We ran HSE06+BSE on actinium oxybromide (space group P4/nmm, No. 129) and found that its n(589 nm) with excitonic effects is 2.167.
When GaN (space group P-6m2) is calculated with HSE06+BSE, the n(589 nm) with excitonic effects is 2.554. In experiments on GaN (wurtzite, P63mc), the refractive index is 2.5 (298 K, near band gap energy).
When strontium hafnate (space group Cmcm, No. 63) is calculated with HSE06+BSE, the n(589 nm) with excitonic effects is 1.804.
We ran HSE06+BSE on Ba2HfO4 (space group I4/mmm, No. 139) and found that its n(589 nm) with excitonic effects is 2.143.
When Lu2SiGeO7 (space group Cm, No. 8) is calculated with HSE06+BSE, the n(589 nm) with excitonic effects is 1.875.
We ran G0W0+BSE on MgGaAlO4 (space group Imma, No. 74) and found that its n(589 nm) with excitonic effects is 1.797.